{"compound": "one W atom on free-standing pristine monolayer 1T-PtS2", "method": "HSE06+rVV10 on r²SCAN+rVV10 geometries", "remark": "not checked against measurements; assumes that the spin changes freely; at its deepest site the atom has taken the place of one Pt, which it pushed off", "barrier to cross the sheet from its most stable binding site [eV]": 2.05}
{"compound": "one Mo atom on free-standing monolayer 1H-WS2 with a vacancy of one W and all its six S neighbours", "method": "rev-vdW-DF2 on r²SCAN+rVV10 geometries", "remark": "not checked against measurements; the empty opening is metastable; assumes that the spin changes freely; leaving the opening costs more", "barrier to cross the sheet from its most stable binding site [eV]": 0.32}